## gas-phase reaction Ru(dmbd)(CO)2 + Si(OH)(NH2)3 → RuH(OSi(NH2)3)(dmbd)(CO)2, second reactant: a molecular model of a silanol on nitride; surface modeled: silicon nitride; dmbd: 2,3-dimethylbutadiene
transition-state theory with Eckart tunneling on PW6B95-D3(BJ)//ωB97X-D3(BJ) results
remark: not checked against measurements; part of the path wasn't followed, so the barrier may be higher
decadic logarithm of the reaction rate constant in cm³ per molecule per second at 100 °C in the high-pressure limit: -28.6
decadic logarithm of the reaction rate constant in cm³ per molecule per second at 200 °C in the high-pressure limit: -26.2
decadic logarithm of the reaction rate constant in cm³ per molecule per second at 300 °C in the high-pressure limit: -24.5
decadic logarithm of the reaction rate constant in cm³ per molecule per second at 400 °C in the high-pressure limit: -23.4

## gas-phase dissociative ionization e⁻ + WO2(OiPr)2 → WO(OiPr)2⁺ + O + 2 e⁻
B2GP-PLYP-D3(BJ)//ωB97X-D3(BJ) results
remark: not checked against measurements
thermochemical threshold E_th(0 K): 13.95 eV

## α-cristobalite SiO2(101) with 4.9 single silanols per nm², O atom (in C9H17N2O3Zr; bonded to C and O; accepting an H bond from O) of the adsorbed product of the step O-Zr(C5H5)(NMe2)2* + O3 → O-Zr(C5H5)(NMe2)(NMeCH2-OOOH)* (earlier: ZrCp(NMe2)3 binds at O-H and loses NMe2 as HNMe2), coverage 0.61 per nm²
r2SCAN on r2SCAN+rVV10 geometries results
remark: the product may have lower forms
net Bader charge of the oxygen atom in the ground state: -0.59 e

## interstitial-type H defect near the boundary of non-crystalline HfO2 on non-crystalline InGaZnO4, within amorphous HfO2, 1.3 Å off interface 1, attached to 1 O in charge state q = +1, to 2 Hf in charge state q = -1
HISS results
remark: one site in one model; one charge is only metastable; includes a wider rearrangement of the stack; its depth differs with its charge; the same calculation in HSE06 missed its lab check
(+1/-1) charge transition level above the VBM of amorphous InGaZnO4: 4.35 eV

## amorphous In-Ga-Zn oxide (In:Ga:Zn = 1:2:1), O atom (neighbours Ga at 1.91 Å (which has 3 O), In at 2.16 Å (6 O), In at 2.26 Å (5 O); 2.95 Å from the defect) at an O vacancy (charge +1; the missing O was bonded to 1 In, 2 Ga and 1 Zn; nearest metals Ga at 1.8 Å, In at 1.9 Å, Ga at 2.5 Å, Zn at 2.6 Å and Ga at 3.8 Å)
LAK on r2SCAN geometries results
remark: a learned potential made the glass; this form is never the stable one in HSE06
l = 0 component of the spin population in the atom's PAW augmentation sphere: 0.006 electrons
spin-up minus spin-down p occupancy of the atom's PAW sphere: 0.073 electrons

## am-Al2O3 with a surface F concentration of 7.2 at./nm², surface Al atom (bonded to F and 4 O, and to O of the adsorbate; 1.7 Å below the adsorbate-free surface's top heavy atom) beside intact adsorbed EtOH, coverage = 0.90/nm2
HSE06 ΔSCF on r2SCAN+rVV10 geometries results
remark: its lab check passed, but had no case like this; one small patch, and a learned potential made the glass; the surface is metastable, as it has a lower form; its calibration, in a metal, may not carry over
Al 2p3/2 BE (vs. E_vac of the adsorbate-free surface, one-point calibration to experiment): 81.89 eV

## P21/c HfO2 with 6.25% of the cations replaced by Si, coherent with the (001) plane of the polar phase at +1% biaxial strain, in its own most stable orientation, one SQS supercell (Hf30Si2O64)
r2SCAN+rVV10 results
remark: not checked against measurements; the polar phase is strongly distorted
ΔE relative to the polar Pca2_1 film: -44.0 meV per formula unit

## perovskite SrHfO3 with 2 Sc for Hf and 1 O vacancy in 8 formula units, lowest arrangement found, stress-free, space group Pm, pseudocubic axes a ≤ b ≤ c, single domain at 0 K and fixed strain
DFT (LDA) results
remark: not checked against measurements
a-axis large-signal dielectric constant κ for a ±1 MV/cm field swing: 26.8
induced polarization P_ind (1 MV/cm, E ∥ a): 2.28 μC cm⁻²
energy-storage density W at E = 1 MV/cm (E ∥ a): 1.14 J/cm³

## Ta_Mo substitutional defect at the (112) symmetric [1-10]-tilt grain boundary in C11b MoSi2, solute coverage of one atom per 0.82 nm²
RPBE results
remark: not checked against measurements
solute-induced change in the work of separation per solute atom in the Rice-Wang model, lowest-energy site on either fracture surface (negative = embrittling): 0.46 eV

## third transition state in the aqueous cleavage of the Ge-H bond of GeH(GeH3)F-H (a cluster model of germanium) by OH⁻, 3 further explicit waters, etchant at 1 mol/L, associative path; at this point: H transfer
ωB97M-V/SMD//B3LYP-D4 results
IAO charge on the central Ge atom: 1.07 e
IAO partial charge of the leaving hydrogen atom: -0.51 e

## gas-phase dissociation BCl3(OMe2)⁺ → BCl2(OMe2)⁺ + Cl
ωB97M-V//ωB97X-D3(BJ) results
remark: not checked against measurements
energy of dissociation at 0 K: 0.29 eV

## gaseous PdO, name: palladium monoxide
r2SCAN-D4//ωB97X-D3(BJ) results
remark: not checked against measurements
VIE: 8.81 eV
adiabatic ionization energy: 8.75 eV
VEA: 1.80 eV
EA_adiab: 1.81 eV
vertical detachment energy (VDE) of the anion: 1.81 eV

## rearranged OH-bearing amorphous InGaZnO4 surface at an adsorbed HF coverage of 3.4 nm⁻², lateral cell area of 1.16 nm²
HSE06//r2SCAN+rVV10 results
remark: a rebuilt layer, which a real surface needn't reach; one patch of a glass that a learned potential made
E_HOMO of the slab's top half (vs. vacuum level): -7.90 eV
lowest unoccupied state in the upper half of the slab, referenced to the vacuum level: -3.59 eV

## otherwise H-covered Ge(001) with a (2×1) reconstruction, reaction SnH4(g) → SnH3* + H* (dissociative adsorption) at the two atoms of one dimer (bare Ge and bare Ge), 2.56 nm² slab cell
r2SCAN+rVV10 results
length of the newly formed Sn-Ge bond in the product: 2.61 angstrom
length of the newly formed H-Ge bond in the product: 1.54 angstrom

## CH3C(CH3)CH3* → CH3C(CH2)CH3* + H* on Ru(10-11)
rev-vdW-DF2 results
remark: not checked against measurements
ΔE of reaction with adsorbates at infinite separation: -0.87 eV

## Ti on Ga's site with added H near the interface of amorphous Al2O3 on amorphous InGa3Zn2O8, 2.2 Å into the amorphous InGa3Zn2O8 from interface 1
DFT (r2SCAN) results
remark: one site in one model; not checked against measurements
binding energy of H relative to a free H atom (positive if bound), Fermi level at the VBM of amorphous InGa3Zn2O8: 4.45 eV
E_bind of H (isolated-atom reference, positive = stable against loss of the atom), E_F at mid-gap of amorphous InGa3Zn2O8: 3.60 eV
binding energy of H relative to a free H atom (positive if bound), Fermi level at the CBM of amorphous InGa3Zn2O8: 2.74 eV

## the gas-phase reaction Ti(NMe2)3(OH) → Ti(NMe2)3 + OH
a collision-limit estimate on PBE0-D3(BJ) results
remark: not checked against measurements
log10 of the upper-bound first-order rate constant (s⁻¹) in the high-pressure limit at 200 °C: -34.5
log10 of the upper-bound first-order rate constant (s⁻¹) in the high-pressure limit at 300 °C: -25.5
log10 of the upper-bound first-order rate constant (s⁻¹) in the high-pressure limit at 400 °C: -19.2

## GaN (P63mc) with Si on 1.39% of the Ga sites (6.1×10²⁰ cm⁻³), periodic array of neutral dopants, at the undoped r2SCAN lattice
DFT (r2SCAN) results
remark: not checked against measurements
mean stress-free linear lattice strain: 0.001 %
stress-free strain along c: 0.056 %
relative change in lattice parameter perpendicular to c at zero stress: -0.026 %
relative change in lattice parameter per unit dopant concentration: 0.02 Å³
calculated shift in band-gap energy when only the dopants' lattice strain is included: -0.003 eV

## In-Zn-O in the amorphous phase (In:Zn at. ratio 1:1), O atom (bonded to 3 In and 1 Zn; to 4 In without the defect; 3.74 Å from the defect) at interstitial H (charge -1; as a hydroxyl; nearest metals In at 2.6 Å, In at 2.7 Å, In at 2.7 Å, Zn at 2.9 Å and Zn at 3.1 Å)
LAK on r2SCAN geometries results
remark: such values missed their lab check; a learned potential made the glass; metals trap two of the electrons, and in HSE06 such forms are almost never as stable as charge +1; includes a lasting rearrangement of the glass
nuclear quadrupole coupling constant C_Q of ¹⁷O: 2.78 MHz

## reaction Ni(iPr-amd)2(g) + 4 SiH3Cl(g) → NiSi2(s) + 2 CH3CH(CH3)NCCH2(g) + 2 SiCl2(g) + 2 CH3CN(g) + C2H2(g) + 10 H2(g), iPr-amd: N,N'-diisopropylacetamidinate
r2SCAN+rVV10//rev-vdW-DF2 results
remark: this method missed its lab check, putting depositions too far uphill
E_elec(products) − E_elec(reactants): 11.42 eV
reaction Gibbs energy at 200 °C with all gaseous species at partial pressures of 1 bar: 1.73 eV
reaction Gibbs energy at 300 °C with all gaseous species at partial pressures of 1 bar: 0.04 eV
reaction Gibbs energy at 400 °C with all gaseous species at partial pressures of 1 bar: -1.66 eV

## monoclinic hafnia, interstitial Ta (Ta_i), M_tot = 1 μ_B at q = 0, M_tot = 0 μ_B at q = -1
HISS results
remark: the host also self-traps holes; such values missed their lab check
free-to-bound emission linewidth at 0 K (hole capture in charge state -1): 0.44 eV

## thermal ALD of CuAl2 on Al-terminated θ-CuAl2(001) from Cu(P(CH3)3)(acac), then Al(CH3)2Cl, then H2, doses: 10 Pa for 2 s then 100 Pa for 10 s then 100 Pa for 10 s, with 5 s purges, acac: acetylacetonate
a mean-field microkinetic model on optB88-vdW//rev-vdW-DF2 (worse than guessing on published processes) results
remark: this model missed its lab check; the precursor already loosens a ligand as it lands; the model has no sink for the precursor's carbon, so any that stays limits growth; saturation is unsure, as dense layers rebuild the surface; no growth of CuAl2, with solid Al2O3 favoured; that may be false, as this functional puts deposition too far uphill
net GPC (Al, 300 °C): 0.00 atoms/nm²
net GPC (Cu, 300 °C): 0.00 atoms/nm²
net GPC (Al, 400 °C): 0.00 atoms/nm²
net GPC (Cu, 400 °C): 0.00 atoms/nm²

## single Ru adatom on Cu(111) with 0.25 ML Bi substituted into the top layer
DFT-PBEsol results
remark: the same calculation in r2SCAN+rVV10 missed its lab check on metal adatoms; the adatom is metastable, as it's lower once it enters or rearranges the surface; functionals disagree on its spin; the added element's arrangement is assumed
ΔE_ads from the free atom (negative = exothermic): -4.624 eV

## wurtzite aluminum nitride (P6_3mc), Ni incorporated on the Al sublattice (NiAl), RTA at 300 K, 1×10^20 uncharged defects per cm³, each with 3 unpaired electrons
HSE06 (partly with r2SCAN force constants) + T-matrix and Boltzmann transport results
remark: the same calculation in r2SCAN missed its lab check; leaves out scattering by the defect's spin or reorientation
ν at 50% cumulative κ_L: 3.4 THz
MFP below which phonons contribute 50% of the lattice thermal conductivity: 520 nm

## gallium (Cmcm)
DFT-PBEsol results
remark: not checked against measurements; the lattice has imaginary phonons at 295 K in one or more functionals
total Fermi surface area, summed over both spins: 45.0 Å⁻²
⟨v_F⟩: 16.1 ×10⁵ m/s
N(E_F): 0.332 states/(eV atom)

## (La,Si):ZrO2, tetragonal P42/nmc, 6.25% La plus 3.12% Si cation-site substitution with compensating vacancies on 1.56% of O sites, 0 GPa, Zr29La2SiO63 quasirandom supercell, single configuration
hybrid DFT (HSE06) results
remark: not checked against measurements
mean high-frequency relative permittivity: 4.64

## gas-phase ion-pair formation e⁻ + dmap → (CH3)2NCH2CHO⁺ + CH3⁻ + e⁻, parent molecule: 1-dimethylamino-2-propoxyl radical
CCSD(T)//ωB97X-D3(BJ) results
remark: not checked against measurements
thermochemical threshold E_th(0 K): 8.24 eV

## decomposition of adsorbed CC(O)O to adsorbed CO2 and adsorbed atomic carbon on the Mo(321) surface
rev-vdW-DF2 results
remark: the saddle has no imaginary mode on a rigid slab; the barrier may be too low, as DFT didn't follow the whole path
r‡(C–C), breaking bond: 2.25 angstrom
transition-state net Bader charge of the adsorbate: -2.22 e
ZPE difference between transition state and initial state: -0.04 eV

## amorphous In-Ga-Zn oxide (In:Ga:Zn = 3:1:2), O atom (bonded to 2 In and 1 Zn at 1.94 to 2.18 Å), defect-free, quenched sample 4
r2SCAN with semicore states results
remark: such values missed their lab check; a learned potential made the glass
nuclear quadrupole coupling constant C_Q of ¹⁷O: 2.39 MHz

## amorphous In-Ga-Zn oxide (In:Ga:Zn = 1:3:6), Zn atom (bonded to 4 O; 2.78 Å from the defect) (the lower in shift of 2 such) at interstitial H (charge +1; as a hydroxyl; nearest metals Zn at 2.5 Å, In at 2.5 Å, Zn at 2.8 Å, In at 2.8 Å and Zn at 2.8 Å)
DFT (r2SCAN) results
remark: not checked against measurements; a learned potential made the glass; without the cell's charged background, about 0.2 eV higher per unit of positive charge; with the core hole its sign may differ
initial-state Zn 1s core-level binding energy shift relative to the Zn average in the defect-free film: -0.11 eV
initial-state Zn 1s core-level binding energy shift relative to the same atom in the defect-free structure: 0.03 eV

## *CH2NH2 → *CH2NH + *H on the Ni/Si-terminated NiSi(111) facet
harmonic transition-state theory on optB88-vdW//rev-vdW-DF2 results
remark: the same calculation in rev-vdW-DF2 missed its lab check on barriers
log10 of the forward rate constant in s⁻¹ at 200 °C: 7.2
log10 of the forward rate constant in s⁻¹ at 300 °C: 8.2
log10 of the forward rate constant in s⁻¹ at 400 °C: 8.8
common logarithm of the rate constant of the back reaction in s⁻¹ per site, at 300 °C and unit coverages: 2.1

## an intermediate of the gas-phase ligand exchange BCl3 + BH3 → BHCl2 + BH2Cl, singlet, with both the old and the new bonds
ωB97X-D3(BJ) results
r_B–Cl (bond formed during the reaction): 1.92 angstrom
Mayer bond order (MBO) of the B–Cl bond created during the reaction: 0.73